Simulation summary

At the r2SCAN+SOC level, p-type carriers in BaLaCuSe2S (Cmcm) shows an absolute Seebeck coefficient S(T = 900 K) at doping level N = 1e+18 cm⁻³ of 747 uV/K, an absolute Seebeck coefficient S(T = 900 K) at doping level N = 1e+19 cm⁻³ of 553 uV/K, an absolute Seebeck coefficient S(T = 900 K) at doping level N = 1e+20 cm⁻³ of 358 uV/K and an absolute Seebeck coefficient S(T = 900 K) at doping level N = 1e+21 cm⁻³ of 180 uV/K.
According to HSE06+SOC, p-type carriers in Y-Zn-Sn compound YZnSn (P6_3/mmc) has an absolute Seebeck coefficient S(T = 900 K) at doping level N = 1e+18 cm⁻³ of -26 uV/K, an absolute Seebeck coefficient S(T = 900 K) at doping level N = 1e+19 cm⁻³ of -26 uV/K, an absolute Seebeck coefficient S(T = 900 K) at doping level N = 1e+20 cm⁻³ of -25 uV/K and an absolute Seebeck coefficient S(T = 900 K) at doping level N = 1e+21 cm⁻³ of -9 uV/K.
At the r2SCAN+SOC level, electrons in SrYCuTeS2 (Cmcm) (remark: The undoped crystal's own electrons and holes change the coefficient by 10 μV/K or more up to 10¹⁸ per cm³ at 900 K, and the second set's often at heavier doping and lower temperature too. Those values hang on the gap, and on giving electrons and holes the same relaxation time. r2SCAN usually makes a gap too narrow. HSE06 gives these bands a gap of 1.42 eV) shows an absolute Seebeck coefficient S(T = 900 K) at doping level N = 1e+18 cm⁻³ of -485 uV/K, an absolute Seebeck coefficient S(T = 900 K) at doping level N = 1e+19 cm⁻³ of -425 uV/K, an absolute Seebeck coefficient S(T = 900 K) at doping level N = 1e+20 cm⁻³ of -234 uV/K and an absolute Seebeck coefficient S(T = 900 K) at doping level N = 1e+21 cm⁻³ of -77 uV/K.
At the r2SCAN+SOC level, negative charge carriers (e⁻) in α-zirconium(IV) sulfate shows an absolute Seebeck coefficient S(T = 900 K) at doping level N = 1e+18 cm⁻³ of -772 uV/K, an absolute Seebeck coefficient S(T = 900 K) at doping level N = 1e+19 cm⁻³ of -574 uV/K, an absolute Seebeck coefficient S(T = 900 K) at doping level N = 1e+20 cm⁻³ of -375 uV/K and an absolute Seebeck coefficient S(T = 900 K) at doping level N = 1e+21 cm⁻³ of -179 uV/K.
At the r2SCAN+SOC level, negative charge carriers (e⁻) in SnTe2S6 (C2/m) (remark: The undoped crystal's own electrons and holes change the coefficient by 10 μV/K or more up to 10¹⁹ per cm³ at 900 K, and the second set's often at heavier doping and lower temperature too. Those values hang on the gap, and on giving electrons and holes the same relaxation time. r2SCAN usually makes a gap too narrow. HSE06 gives these bands a gap of 1.13 eV) shows an absolute Seebeck coefficient S(T = 900 K) at doping level N = 1e+18 cm⁻³ of -329 uV/K, an absolute Seebeck coefficient S(T = 900 K) at doping level N = 1e+19 cm⁻³ of -402 uV/K, an absolute Seebeck coefficient S(T = 900 K) at doping level N = 1e+20 cm⁻³ of -231 uV/K and an absolute Seebeck coefficient S(T = 900 K) at doping level N = 1e+21 cm⁻³ of -100 uV/K.
At the r2SCAN+SOC level, p-type carriers in As2Se2S (R-3m) (remark: The undoped crystal's own electrons and holes change the coefficient by 10 μV/K or more up to 10¹⁸ per cm³ at 600 K and up to 10¹⁹ at 900 K, and the second set's often at heavier doping and lower temperature too. Those values hang on the gap, and on giving electrons and holes the same relaxation time. r2SCAN usually makes a gap too narrow. HSE06 gives these bands a gap of 0.80 eV) shows an absolute Seebeck coefficient S(T = 900 K) at doping level N = 1e+18 cm⁻³ of 36 uV/K, an absolute Seebeck coefficient S(T = 900 K) at doping level N = 1e+19 cm⁻³ of 423 uV/K, an absolute Seebeck coefficient S(T = 900 K) at doping level N = 1e+20 cm⁻³ of 321 uV/K and an absolute Seebeck coefficient S(T = 900 K) at doping level N = 1e+21 cm⁻³ of 142 uV/K.
At the HSE06+SOC level, p-type carriers in K2Au2P2Se6 (C2/m) shows an absolute Seebeck coefficient S(T = 900 K) at doping level N = 1e+18 cm⁻³ of 699 uV/K, an absolute Seebeck coefficient S(T = 900 K) at doping level N = 1e+19 cm⁻³ of 501 uV/K, an absolute Seebeck coefficient S(T = 900 K) at doping level N = 1e+20 cm⁻³ of 304 uV/K and an absolute Seebeck coefficient S(T = 900 K) at doping level N = 1e+21 cm⁻³ of 119 uV/K.
At the r2SCAN+SOC level, p-type carriers in CsNdTa2O7 (cesium neodymium tantalum oxide) (P4/mmm) shows an absolute Seebeck coefficient S(T = 900 K) at doping level N = 1e+18 cm⁻³ of 810 uV/K, an absolute Seebeck coefficient S(T = 900 K) at doping level N = 1e+19 cm⁻³ of 612 uV/K, an absolute Seebeck coefficient S(T = 900 K) at doping level N = 1e+20 cm⁻³ of 414 uV/K and an absolute Seebeck coefficient S(T = 900 K) at doping level N = 1e+21 cm⁻³ of 220 uV/K.